Within rev-vdW-DF2, HfZr2In9 (Fmmm) (remark: doubtful: it includes the strain energy of another functional's geometry) is found to have an excess enthalpy over a mechanical mixture of I4/mmm ZrIn3 and I4/mmm HfIn3 of -0.328 meV/atom.